Simulation summary

Cu2PbO2 in No. 15, temperature: 300 | Boltzmann equation in PET-OMAD, on a structure that the potential relaxed and DFT didn't | share of the lattice thermal conductivity that is tunnelling between modes at 300 K by the Boltzmann equation in a learned potential 13.17 % | share of the heat-carrying phonons' scattering that is by four-phonon collisions at 300 K by the Boltzmann equation in a learned potential 30.2 % | free path beyond which half of the heat is carried at 300 K by the Boltzmann equation in a learned potential 5.2 nm | lattice thermal conductivity along a at 300 K by the Boltzmann equation in a learned potential 1.27 W/(m K) | lattice thermal conductivity along b at 300 K by the Boltzmann equation in a learned potential 1.38 W/(m K) | lattice thermal conductivity along c at 300 K by the Boltzmann equation in a learned potential 1.58 W/(m K)
Zn2HgMgS4 in No. 121, temperature: 300 | Boltzmann equation in PET-MAD, on a structure that the potential relaxed and DFT didn't | share of the lattice thermal conductivity that is tunnelling between modes at 300 K by the Boltzmann equation in a learned potential 3.51 % | share of the heat-carrying phonons' scattering that is by four-phonon collisions at 300 K by the Boltzmann equation in a learned potential 23.0 % | free path beyond which half of the heat is carried at 300 K by the Boltzmann equation in a learned potential 61.3 nm | lattice thermal conductivity along a at 300 K by the Boltzmann equation in a learned potential 3.78 W/(m K) | lattice thermal conductivity along b at 300 K by the Boltzmann equation in a learned potential 3.78 W/(m K) | lattice thermal conductivity along c at 300 K by the Boltzmann equation in a learned potential 2.56 W/(m K)